compound  space group  functional  result
Co5Mn3O16  Cm  HSE06  computed direct gap Eg^dir 2.18 eV
SrNb4O6  P4/mmm  r2SCAN  density of states at the Fermi level 0.22 per eV per atom
Y2Pd5Cu  Pbam  r2SCAN  bare Drude plasma energy 4.25 eV; lowest plasmon energy 0.86 eV; width of the transparent region above the plasmon frequency 0.10 eV; solar absorptance of an opaque sample 48 %; daylight transmittance of a 10 nm film 16 %; spectral width of the indefinite-permittivity range 0.00 eV
KAgSO4  P31c  r2SCAN  splitting of the top two valence bands 0.00 eV
Sc4Co3Pd  P4/mmm  r2SCAN  Js 0.12 T; degree of spin polarisation at the Fermi energy 46 %
RbCu2P2S6  P-1  r2SCAN+rVV10  magnetic moment per atom 0.0 μB/atom
Ba2CrPaS6  P21/c  r2SCAN  θCW -88 K
RaSnTeO6  P312  HSE06  computed band gap 4.3 eV
Ta3NbV8  P3m1  r2SCAN  imaginary part of the interband dielectric function at 0.5 eV 65; imaginary part of the interband dielectric function at 0.75 eV 55; imaginary part of the interband dielectric function at 1 eV 50; imaginary part of the interband dielectric function at 1.25 eV 42; imaginary part of the interband dielectric function at 1.5 eV 42; imaginary part of the interband dielectric function at 2 eV 38
Mg2PdAl3  R-3m  r2SCAN  ε′(633 nm) -13; ε2 at 633 nm 24
BaSrSn4  P2/m  r2SCAN  heat of formation -0.6 eV/atom
BaSrCoWO6  R3m  r2SCAN+U  magnetic moment per atom 0.0 μB/atom